r²SCAN+rVV10 run on Sr2CaAl2As4 in C2/m finished: nearest neighbours (Al–As) = 2.38 Å, nearest neighbours (Ca–As) = 2.94 Å, nearest neighbours (Sr–As) = 3.19 Å
r²SCAN+rVV10 run on CsLiSrI4 in P21/m finished: field gradient Vzz (Cs) = -4.18 ×10²¹ V/m², field gradient's asymmetry (Cs) = 0.16, quadrupole coupling size (Cs) = 0.347 MHz, highest NQR line (Cs) = 0.074 MHz, field gradient Vzz (Li) = -0.023 ×10²¹ V/m², field gradient's asymmetry (Li) = 0.34
r²SCAN+U run on Fe3(BO3)2 in Pnnm finished: energy above hull = 5 meV/atom, density = 4.33 g/cm³
HSE06 hybrid DFT run on Sc2(SeO4)3 in P21/c finished: calculated band gap = 6.1 eV
r2SCAN meta-GGA run on TiCoPtGa in F-43m finished: mean Bader charge (Ti) = 1.49 e, mean Bader charge (Co) = -0.15 e, mean Bader charge (Pt) = -1.69 e, mean Bader charge (Ga) = 0.35 e
r2SCAN meta-GGA run on La2CuAl3 in Fmmm finished: field gradient Vzz (Cu) = 6.81 ×10²¹ V/m², field gradient's asymmetry (Cu) = 0.04, quadrupole coupling size (Cu) = 36.2 MHz, highest NQR line (Cu) = 18.1 MHz
r2SCAN meta-GGA run on La5Pd in Cmmm finished: mean Bader basin volume (La) = 33.5 Å³, mean Bader basin volume (Pd) = 33.0 Å³
r2SCAN meta-GGA run on SrGe2F11 in Ima2 finished: nearest neighbours (Ge–F) = 1.72 Å, nearest neighbours (Sr–F) = 2.48 Å